tetragonal gallium vanadate [I4̄, no. 82]; SevenNet-l3i5+D3(BJ) (machine-learned potential); average volume per atom: 19.5 A^3/atom
TaNbS4 [P3m1], 2 + 2 superlattice; r²SCAN+D3(BJ); average volume per atom: 19.1 A^3/atom
tetragonal FeNiZn₄Cd₂ [P4/mmm, no. 123]; r2SCAN; magnetic moment per atom: 0.31 μB per atom
LiYCu2P2 [P-3m1]; mBEEF; density of states within about 0.4 eV of the Fermi energy: 0.063 states/eV per atom
monoclinic Mg₂Pd₃Au₃ [P2₁/m, no. 11], superlattice with 2/2 periodicity; r2SCAN; average bond length from Pd to its 12 closest atoms: 2.821 angstrom; average bond length from Au to its 12 closest atoms: 2.873 angstrom
Hf4C3S [Cmmm]; mBEEF (remark: doubtful: it includes the strain energy of another functional's geometry); E_f: -1.11 eV/atom
Ti5Cr [P-62m]; r2SCAN; average volume per atom: 17.0 A^3/atom
tetragonal Fe₄Co₂SiGe [P4̄m2, no. 115], superlattice with 1/1 periodicity; PBEsol; density of states within about 0.4 eV of the Fermi energy: 0.619 states/eV per atom; spin polarization ratio near the Fermi energy: 0.47 %; maximum local spin moment: 2.641 μ_B
rhombohedral Sb₃Te₂ [R3̄m, no. 166]; HSE06; calculated band gap: 0.00 eV
LaAuIn3 [I4mm]; PET-OMAD-S (machine-learned potential); E_f: -0.49 eV/atom
Cs2PdBi2 [Cmcm]; PBE0; calculated band gap: 1.65 eV
PdCuTe2Se2 [P2/m], 1 + 1 superlattice; rSCAN; calculated band gap: 0.00 eV
orthorhombic Mn₄BC [Pbcm, no. 57], superlattice with 2/2 periodicity; PET-OMat-S (machine-learned potential); average volume per atom: 8.7 A^3/atom
monoclinic LuScNAs [P2₁/m, no. 11], superlattice with 2/2 periodicity; PET-OMat-S (machine-learned potential); E_f: -1.44 eV/atom
orthorhombic Mo₂AsP [Pmm2, no. 25], superlattice with 4/4 periodicity; PBEsol; calculated band gap: 0.00 eV
HfZrCN [P-3m1], 4 + 4 superlattice; PET-OMat-S (machine-learned potential); VRH shear modulus G: 151.9 GPa; Hill Young's modulus E_H: 371.1 GPa; Voigt-Reuss-Hill Poisson ratio ν_VRH: 0.221; longitudinal sound velocity v_l (polycrystalline): 6.547 km s⁻¹; transverse sound velocity v_t of the polycrystalline aggregate: 3.917 km s⁻¹; Debye temperature from elastic constants: 557.6 K